{"compound": "Ag2Ga2TeSe3", "space_group": "#42", "method": "HSE", "remark": "doubtful: it includes the strain energy of another functional's geometry", "energy relative to the composition-weighted average of AgGaTe2 and AgGaSe2 in their P-4m2 forms [meV per atom]": 8.734}